1. the aqueous cleavage of the Sn-O bond of Sn(OH)3-OSi(OH)3 (a cluster model of a silicate of Sn) by HF, 3 further explicit waters, etchant at 1 mol/L, an alternative to the lowest path found, a path on which the metal first binds the new group: LC-ωPBE-D3(BJ)/SMD//B3LYP-D4 (remark: this method missed its lab check; the metal has fewer neighbors than in many solids, so may react far more easily than its film; the metal may hold too few waters; ωB97M-V's barriers on metals are below measured ones; forms with a further bridge, which can be much lower, were left out) Gibbs free energy of activation ΔG‡ at 25 °C for the greatest climb from the reactants or any previously reached minimum 49.5 kJ mol⁻¹
2. a-InGaZnO (In:Ga:Zn = 3:1:1), O atom (bonded to 2 In, 1 Ga and 1 Zn; 3.76 Å from the defect) at an O vacancy holding one H (charge +1; as H on metal; the missing O was bonded to 2 In, 1 Ga and 1 Zn; nearest metals Ga at 1.9 Å, In at 2.4 Å, In at 2.5 Å, Zn at 2.6 Å and In at 3.4 Å): r2SCAN (remark: not checked against measurements; a learned potential made the glass; without the cell's charged background, about 0.2 eV higher per unit of positive charge; with the core hole its sign may differ) initial-state O 1s core-level shift (CLS) from the mean O binding energy in the defect-free film 0.24 eV, initial-state O 1s core-level binding energy shift relative to the same atom in the defect-free structure 0.02 eV